[rSCAN] trigonal MgLaAg2Zn2 [No. 164] (remark: doubtful: it includes the strain energy of another functional's geometry): formation energy = -0.26 eV atom⁻¹
[PBEsol] trigonal CaAl2C2 [No. 164]: formation energy = -0.26 eV atom⁻¹
[HSE06] MoTaNbC3 [P-3m1]: electronic density of states near the Fermi level (within about 0.4 eV) = 0.342 states/eV per atom, GH = 232.6 GPa, Hill Young's modulus EH = 571.2 GPa, C11 = 645.7 GPa, C12 = 180.4 GPa, C13 = 223.0 GPa
[PBEsol] tetragonal MgHgSi2P4 [No. 82] (remark: doubtful): harmonic average of the effective mass of holes over crystal directions = 0.367 m₀
[PBEsol] CsRbCaCl2Br2 [I4mm]: ⟨ε∞⟩ = 2.779, directionally averaged long-wavelength refractive index = 1.667, birefringence (ne − no) = 0.015
[PBEsol] rhombohedral AgCNS [No. 160], [1-100] axis strained uniaxially by +1%: calculated minimum direct band gap = 2.490 eV
[r2SCAN] Zr4SnC2As [P-6m2]: phonon contribution to the basal-plane electrical resistivity at 300 K = 17.01 μΩ·cm, e-ph resistivity at 300 K (I ∥ c) = 66.83 μΩ·cm, electron-phonon coupling constant λ = 0.212, electron mean free path at 300 K = 12.13 nm
[r2SCAN] CaMn2P2 [P-3m1], +1.5% uniaxial strain along [0001]: net magnetic moment μ = 1.23 μB/atom
[PBE0-1/3] trigonal CsYCdCl6 [No. 149]: C33 = 13.96 GPa, C44 = 5.22 GPa, Voigt-Reuss-Hill Poisson ratio ν_VRH = 0.327, polycrystalline P-wave velocity = 2.744 km s⁻¹, transverse sound velocity vt of the polycrystalline aggregate = 1.393 km s⁻¹, Debye temperature (elastic) = 141.1 K
[PET-OMAD-S (machine-learned potential)] monoclinic GaAlP2 [No. 10]: average volume per atom = 20.6 A^3/atom
[PET-OMat-S (machine-learned potential)] rhombohedral KAlSbH [No. 160]: GH = 12.38 GPa, Hill Young's modulus EH = 31.76 GPa, C11 = 58.67 GPa, C12 = 21.49 GPa, C13 = 7.68 GPa, C33 = 37.59 GPa
[MACE-MPA-0 (machine-learned potential)] tetragonal TiAu2 [No. 139]: softest optical mode frequency at q = 0 (negative if unstable) = 113.9 cm⁻¹
[HSEsol+SOC] orthorhombic Al3GaInN5 [No. 44]: calculated Eg = 3.39 eV
[AM05] tetragonal Cd2HgZnTe4 [No. 115]: calculated Eg = 0.28 eV
[WC] rhombohedral Na2CaGeCl6 [No. 146]: calculated minimum direct band gap = 4.025 eV
[HSE06] rhombohedral PtNi [No. 166]: net magnetic moment μ = 0.66 μB/atom; vs lab value: PtNi (disordered, Fm-3m): saturation moment per atom = 0.25 μB (disordered, vibrating sample magnetometer)
[HSE06] B1 InSe, [001] axis strained by +3%, remaining dimensions unchanged: calculated Eg = 0.00 eV; vs lab value: unstrained InSe (γ (InSe-I)): band gap = 1.27 eV (298 K)
[revPBE0+SOC] Mg5S3SeTe [Imm2]: average volume per atom = 25.8 A^3/atom
[r²SCAN+SOC] tetragonal Nb5WSn2 [No. 115]: electronic density of states near the Fermi level (within about 0.2 eV) = 0.985 states/eV per atom
[SevenNet-0 (machine-learned potential)] B19 WIr: softest optical mode frequency at q = 0 (negative if unstable) = 65.39 cm⁻¹
[PBEsol] Pt3Si2 [P-3m1]: formation energy = -0.55 eV atom⁻¹
[PBEsol] tetragonal Pt3Cd [No. 123]: softest optical mode frequency at q = 0 (negative if unstable) = 69.23 cm⁻¹, phonon contribution to the basal-plane electrical resistivity at 300 K = 10.94 μΩ·cm, e-ph resistivity at 300 K (I ∥ c) = 29.65 μΩ·cm, electron-phonon coupling constant λ = 0.417, electron mean free path at 300 K = 7.337 nm
[r2SCAN] tetragonal LaPd4Zn2 [No. 139]: ρ(300 K) = 13.3 μΩ·cm
[Tersoff (force field)] tetragonal GeSi2 [No. 119], ε_biax = -2% in the (001) plane: average volume per atom = 20.4 A^3/atom